Simulation summary

Calculations on rhombohedral Hf2GaC (hafnium gallium carbide) (space group R-3m) with PET-MAD-S 1.6 (machine-learned potential) yield an elastic constant C44 of 73.16 GPa, a ν_H of 0.218, a v_L (polycrystal) of 4.844 km/s, an isotropic aggregate V_S of 2.910 km/s and a Debye temperature Θ_D from the average sound velocity of 378.7 K.
With PET-MAD-S 1.6 (machine-learned potential), we obtain for hexagonal LiBa2AgAs2 (lithium barium silver arsenide) (space group P-6m2) an elastic constant C44 of 28.98 GPa, a ν_H of 0.207, a v_L (polycrystal) of 3.960 km/s, an isotropic aggregate V_S of 2.406 km/s and a Debye temperature Θ_D from the average sound velocity of 262.2 K.
With MACE-MPA-0 (machine-learned potential), we obtain for LiCa2SbO (space group P4/mmm) an elastic constant C44 of 52.06 GPa, a ν_H of 0.189, a v_L (polycrystal) of 5.629 km/s, an isotropic aggregate V_S of 3.487 km/s and a Debye temperature Θ_D from the average sound velocity of 420.2 K.
Calculations on tetragonal intermetallic BaSr2CaPd (space group P4/mmm) with MACE-MPA-0 (machine-learned potential) yield an elastic constant C44 of 9.07 GPa, a ν_H of 0.286, a v_L (polycrystal) of 3.061 km/s, an isotropic aggregate V_S of 1.674 km/s and a Debye temperature Θ_D from the average sound velocity of 157.0 K.
With MACE-MPA-0 (machine-learned potential), we obtain for rhombohedral Pd2NiGe4 (palladium nickel germanide) (space group R-3m) an elastic constant C44 of 47.13 GPa, a ν_H of 0.363, a v_L (polycrystal) of 4.301 km/s, an isotropic aggregate V_S of 1.996 km/s and a Debye temperature Θ_D from the average sound velocity of 261.8 K.
With DFT (PBEsol), we obtain for cubic intermetallic HfPdAgIn (space group F-43m) an elastic constant C44 of 75.37 GPa, a polarization-averaged intraband plasma energy of 4.244 eV, a directionally averaged resistivity–mean free path product of 16.01 10⁻¹⁶ Ω m² and a ν_H of 0.399.
With GFN1-xTB (tight binding), we obtain for rhombohedral InAl5P6 (indium aluminum phosphide) (space group R3) an elastic constant C44 of 26.93 GPa, a ν_H of 0.294, an empirical-model Hv of 4.992 GPa, a v_L (polycrystal) of 6.471 km/s, an isotropic aggregate V_S of 3.497 km/s and a Debye temperature Θ_D from the average sound velocity of 412.9 K.
With PET-OMAD-S (machine-learned potential), we obtain for CsCu3SSe (space group P3m1) an elastic constant C44 of 15.21 GPa, a ν_H of 0.271, a v_L (polycrystal) of 2.652 km/s, an isotropic aggregate V_S of 1.487 km/s and a Debye temperature Θ_D from the average sound velocity of 163.7 K.
Calculations on SrCdZn (space group P4/nmm) with PET-OMat-S (machine-learned potential) (remark: doubtful: it relaxed to a cell whose proportions differ from the given one's by over 8%) yield an elastic constant C44 of 19.04 GPa, a ν_H of 0.310, a v_L (polycrystal) of 3.047 km/s, an isotropic aggregate V_S of 1.599 km/s and a Debye temperature Θ_D from the average sound velocity of 175.5 K.
With PET-OMat-S (machine-learned potential), we obtain for tetragonal YPd2P2 (yttrium palladium phosphide) (space group P4/mmm) an elastic constant C44 of 17.78 GPa, a ν_H of 0.376, a v_L (polycrystal) of 4.738 km/s, an isotropic aggregate V_S of 2.110 km/s and a Debye temperature Θ_D from the average sound velocity of 277.6 K.
With PET-OMat-S (machine-learned potential), we obtain for hexagonal HfTa2Zr3N6 (hafnium tantalum zirconium nitride) (space group P-6m2) an elastic constant C44 of 120.4 GPa, a ν_H of 0.267, a v_L (polycrystal) of 6.622 km/s, an isotropic aggregate V_S of 3.732 km/s and a Debye temperature Θ_D from the average sound velocity of 547.5 K.
With SevenNet-0 (machine-learned potential), we obtain for kesterite Ag2ZnSiS4 an elastic constant C44 of 19.49 GPa, a ν_H of 0.368, a v_L (polycrystal) of 4.221 km/s, an isotropic aggregate V_S of 1.927 km/s and a Debye temperature Θ_D from the average sound velocity of 233.1 K.
Calculations on hexagonal intermetallic MgScCu2 (space group P6_3/mmc) with PET-OMat-S (machine-learned potential) yield an elastic constant C44 of 25.87 GPa, a ν_H of 0.337, a v_L (polycrystal) of 4.870 km/s, an isotropic aggregate V_S of 2.416 km/s and a Debye temperature Θ_D from the average sound velocity of 315.0 K.
With PET-OMAD-S (machine-learned potential), we obtain for tetragonal intermetallic WMoRh2 (space group P4/mmm) an elastic constant C44 of 170.0 GPa, a ν_H of 0.274, a v_L (polycrystal) of 5.682 km/s, an isotropic aggregate V_S of 3.172 km/s and a Debye temperature Θ_D from the average sound velocity of 432.7 K.
Calculations on tetragonal Ta2Nb2GeSi (space group P4mm) with PET-OMat-S (machine-learned potential) yield an elastic constant C44 of 63.04 GPa and a ν_H of 0.387.
With PET-OMat-S (machine-learned potential), we obtain for tetragonal ZrNbSi2Sb2 (space group P4mm) an elastic constant C44 of 91.02 GPa, a ν_H of 0.212, a v_L (polycrystal) of 5.690 km/s, an isotropic aggregate V_S of 3.440 km/s and a Debye temperature Θ_D from the average sound velocity of 420.6 K.